Calculated properties

rhombohedral Cu2GeSiO6 (space group R3)
functional: MACE-MPA-0 (machine-learned potential)
C11: 312.0 GPa
C12: 172.1 GPa
C13: 109.1 GPa
C33: 254.7 GPa
C44: -18.23 GPa

tetragonal Sn2GeSiO8 (space group I-4)
functional: rigid-ion Morse (force field)
C11: 297.8 GPa
C12: 320.2 GPa
C13: 83.35 GPa
C33: 161.4 GPa
C44: 30.89 GPa

cubic titanium (Ti) (space group Im-3m)
functional: r2SCAN meta-GGA
remark: doubtful: the cell is unstable against strain in DFT
C11: 87.09 GPa
C12: 125.6 GPa
C44: 43.58 GPa

Mg3SeTe2 (space group P-6m2)
functional: GGA-PBEsol
remark: doubtful: the cell is unstable against strain in DFT
C11: 93.52 GPa
C12: 34.01 GPa
C13: 25.83 GPa
C33: 119.6 GPa
C44: -81.62 GPa

Co3NiPt4 (space group Im-3m)
functional: PET-OMat-S (machine-learned potential)
C11: 102.5 GPa
C12: 232.1 GPa
C44: 127.1 GPa

NdNiAuSi3 (space group P-6m2)
functional: MACE-MPA-0 (machine-learned potential)
C11: 66.93 GPa
C12: 156.8 GPa
C13: 86.45 GPa
C33: 230.9 GPa
C44: 18.81 GPa

rhombohedral GeSn2C2 (space group R3m)
functional: PET-OMAD-S (machine-learned potential)
C11: 206.8 GPa
C12: 69.74 GPa
C13: 21.55 GPa
C33: 141.1 GPa
C44: -21.99 GPa

tetragonal copper (Cu) (space group I4/mmm)
functional: PET-OMat-S (machine-learned potential)
remark: doubtful: the cell is unstable against strain in DFT
C11: 129.9 GPa
C12: 159.4 GPa
C13: 139.3 GPa
C33: 162.1 GPa
C44: 90.46 GPa

rhombohedral Mn2Ni4HgGe (space group R-3m)
functional: SevenNet-l3i5 (machine-learned potential)
C11: 205.9 GPa
C12: 110.0 GPa
C13: 81.39 GPa
C33: 158.0 GPa
C44: 25.39 GPa

tetragonal MgCuPCl (space group P4/mmm)
functional: GGA-PBE
remark: doubtful: the cell is unstable against strain in DFT
C11: 28.42 GPa
C12: 90.15 GPa
C13: 43.95 GPa
C33: 168.5 GPa
C44: 29.69 GPa

rhombohedral Ba2BiSbO6 (space group R-3)
functional: GGA-PBE
remark: doubtful: the cell is unstable against strain in DFT
C11: 126.7 GPa
C12: 150.1 GPa
C13: 79.37 GPa
C33: 172.5 GPa
C44: -15.61 GPa
G_H: 45.67 GPa

trigonal YPb2Ge2 (space group P-3m1)
functional: PET-MAD-S 1.6 (machine-learned potential)
C11: 81.83 GPa
C12: 26.99 GPa
C13: 19.47 GPa
C33: 37.38 GPa
C44: -1.19 GPa

tetragonal Li2TaSe2 (space group P-4m2)
functional: SevenNet-0 (machine-learned potential)
remark: doubtful: the cell is unstable against strain in DFT
C11: 23.33 GPa
C12: 44.68 GPa
C13: 18.21 GPa
C33: 34.12 GPa
C44: -38.98 GPa

hexagonal K5LiSe3 (space group P-62m)
functional: PET-OMat-S (machine-learned potential)
C11: 27.58 GPa
C12: 20.52 GPa
C13: 0.59 GPa
C33: 22.83 GPa
C44: -1.68 GPa

cubic TiCoZn2 (space group Fm-3m)
functional: MACE-MPA-0 (machine-learned potential)
C11: 106.5 GPa
C12: 140.7 GPa
C44: 105.7 GPa

trigonal SbAlPAs (space group P3m1)
functional: GGA-PBEsol
remark: doubtful: the cell is unstable against strain in DFT
C11: 97.61 GPa
C12: 36.93 GPa
C13: 11.76 GPa
C33: 30.82 GPa
C44: -15.73 GPa